Computed values

crystal; symmetry; theory; result
Sn4Ga2Mn6Lu; #191; r²SCAN; net moment 0.00 μB/atom
MoMnP; P-62m; r²SCAN; energy of formation -0.49 eV/atom
HfNbSnB; P-6m2; r²SCAN; volume 17.4 Å³/atom
EuYAl2O6; Pmn21; r²SCAN; energy of formation -3.46 eV/atom